Mo3Nb3Si2 (R32) by r2SCAN -> density 8.34 g/cm³, energy above competing phases 33 meV/atom, cohesive energy 6.13 eV/atom, states at Fermi level 0.35 per eV per atom
MgSr2Sb2 (Cmc2_1) by PBE -> density 4.25 g/cm³, energy above competing phases -39 meV/atom, cohesive energy 2.96 eV/atom
FeCoAl5 (Cm) by r2SCAN -> density 4.18 g/cm³, energy above competing phases 53 meV/atom, cohesive energy 4.17 eV/atom, states at Fermi level 0.20 per eV per atom
NiAg2Br6 (R-3), spin-restricted by r2SCAN+rVV10 -> density 5.66 g/cm³, cohesive energy 2.60 eV/atom
RhNi4La (Cmmm) by r2SCAN -> density 8.99 g/cm³, energy above competing phases 6 meV/atom, cohesive energy 4.96 eV/atom, states at Fermi level 0.77 per eV per atom
CoFeO5As (C2/c) by r2SCAN+U -> density 4.72 g/cm³, energy above competing phases 5 meV/atom
Cu2Th (P6/mmm) by r2SCAN -> density 10.36 g/cm³, cohesive energy 4.76 eV/atom, states at Fermi level 0.61 per eV per atom
Ga4Co5Ge3 (R-3m) by r2SCAN -> density 8.46 g/cm³, energy above competing phases 30 meV/atom, cohesive energy 4.01 eV/atom, states at Fermi level 0.36 per eV per atom